Computed values

## La2FeAlC (lanthanum iron aluminum carbide) (#123)
r2SCAN results
compression modulus: 57 GPa

## IrNiPd4 (Amm2)
PET-OMat-S (machine-learned potential) results
compression modulus: 189 GPa

## Mg-Sc-Ir-Ga compound MgScIr2Ga2 (#164)
PBEsol results
compression modulus: 130 GPa

## Hf-Mn-Fe compound Hf4MnFe3 (#123)
r2SCAN results
compression modulus: 87 GPa